Task: estimate the DFT-LDA result for a free-standing 2D crystal of SnCuO2 (P4mm) (2 monolayers) (remark: doubtful).
Answer: E_vac − E_F 5.44 eV

Task: estimate the DFT-LDA result for the (100) surface of Cr3B4 (Immm) (5.8 Å film) (remark: doubtful).
Answer: E_vac − E_F 4.65 eV
As measured, Cr3B4 (Immm) has a work function of 3.1 eV (thermionic emission).

Task: estimate the r²SCAN result for a (110)-oriented film of In (indium) (thickness ~13 Å, Ag replacing the outermost In atoms).
Answer: E_vac − E_F 4.14 eV

Q: What does GGA-PBE give for the (110) surface of Mo2Cr (I4/mmm) (6.5 Å film) (remark: doubtful)?
A: The E_vac − E_F is 4.66 eV.

Task: estimate the GGA-PBEsol result for the (1 1 0) facet of ordered Sn0.5Ge0.5Sb (I-42d) (8.6 Å thick).
Answer: E_vac − E_F 4.29 eV

Task: estimate the GGA-PBEsol result for the (1 0 0) facet of TiNbSi4 (Pmma) (7.1 Å thick).
Answer: E_vac − E_F 4.52 eV

Task: estimate the DFT-LDA result for the (10-10) surface of TaGeC2 (P63mc) (8.4 Å film).
Answer: E_vac − E_F 4.58 eV

Task: estimate the GGA-PBEsol result for the (0 0 1) facet of rock-salt cadmium oxide (7.0 Å thick).
Answer: E_vac − E_F 5.03 eV

Q: What does GGA-PBEsol give for the (110) surface of beta-brass (CuZn) (Pm-3m) (6.2 Å film)?
A: The E_vac − E_F is 4.75 eV.

Q: What does DFT-LDA give for the (100) surface of YSc3In2N6 (C2/m) (14.6 Å film)?
A: The E_vac − E_F is 4.13 eV.

Task: estimate the GGA-PBE result for the (0001) facet of beta-tin nitride (5.2 Å thick).
Answer: E_vac − E_F 5.68 eV

Q: What does PBE+D3 give for the (1 1 0) facet of tetragonal strontium disilicide (4.7 Å thick)?
A: The E_vac − E_F is 3.10 eV.

Task: estimate the GGA-PBEsol result for the (1 1 1) facet of ordered Ca0.75Sr0.25 (Pm-3m) (12.9 Å thick).
Answer: E_vac − E_F 2.89 eV

Task: estimate the GGA-PBE result for the (0 1 0) facet of AgInSn (Amm2) (8.7 Å thick).
Answer: E_vac − E_F 4.15 eV

Task: estimate the GGA-PBEsol result for the (0 1 0) facet of TaW2Mo (Cmm2) (11.3 Å thick).
Answer: E_vac − E_F 4.81 eV

Q: What does DFT-LDA give for the (11-20) facet of CoRu (R-3m) (6.4 Å thick)?
A: The E_vac − E_F is 4.58 eV.

Q: What does GGA-PBE give for the (1 1 0) facet of ZrGeSi (F222) (8.9 Å thick)?
A: The E_vac − E_F is 3.94 eV.

Q: What does GGA-PBEsol give for the (1 1 0) facet of NbO (niobium monoxide) (Pm-3m) (4.0 Å thick)?
A: The E_vac − E_F is 3.19 eV.

Q: What does GGA-PBEsol give for the (0 1 0) facet of HfTiNbN3 (Imm2) (8.7 Å thick)?
A: The E_vac − E_F is 2.70 eV.

Task: estimate the GGA-PBE result for the (1 0 0) facet of AlSb (aluminum antimonide) (I-4m2) (10.9 Å thick).
Answer: E_vac − E_F 4.17 eV
Experimentally, AlSb (zincblende, F-43m) has a work function of 4.86 eV.

Q: What does vdW-DF-cx give for a free-standing 2D crystal of Hg2PI (R3m) (1 layer thick) (remark: doubtful)?
A: The E_vac − E_F is 3.91 eV.

Task: estimate the r2SCAN+rVV10 result for a free-standing 2D crystal of Ti2CTe2 (I4/mmm) (3 monolayers).
Answer: E_vac − E_F 4.64 eV

Task: estimate the WC result for the (0 0 1) facet of ordered In0.5Ga0.5Bi (P-4m2) (19.2 Å thick).
Answer: E_vac − E_F 4.15 eV

Task: estimate the optB86b-vdW result for the (10-10) facet of anti-CdI2-type tantalum hemicarbide (5.4 Å thick).
Answer: E_vac − E_F 3.92 eV